First-principles data

Crystal	System	Theory	Remark	Result
amorphous SiO2 with 4.1 OH per nm²	reaction [C2H3O2]* + WCl5 → Cl* + [C2H3O2]WCl4 at a full inhibitor layer of acetic acid (bound by AcOH + OH* → C2H3O2* + H2O; 3.4 per nm²), 1.45 nm² cell	r2SCAN+rVV10	an unconfirmed saddle; one patch of a glass that a learned potential made; the slab has a lower form	W–O distance of the forming or breaking bond in the activated complex 2.39 Å; Cl–Si distance of the forming or breaking bond in the activated complex 2.52 Å; W–Cl distance of the forming or breaking bond in the activated complex 2.55 Å; O–Si distance of the forming or breaking bond in the activated complex 1.87 Å
amorphous Al<sub>2</sub>O<sub>3</sub> film surface with an areal OH density of 7.2/nm²	reaction W(CO)6 → W(CO)5* + CO at a full inhibitor layer of (dimethylamino)trimethylsilane (bound by SiMe3(NMe2) + H* → SiC3H9* + C2H7N; 2.7 per nm²), less one molecule per cell,, surface cell area 1.11 nm²	r2SCAN+rVV10	one patch of a glass that a learned potential made; the slab has a lower form	W–O distance of the forming or breaking bond in the activated complex 2.70 Å; W–C distance of the forming or breaking bond in the activated complex 2.69 Å